Simulation summary

Q: What does DFT (LDA) give for alpha-quartz SiO2?
A: The relative total energy (C2221 phase taken as zero) is -34.63 meV atom⁻¹.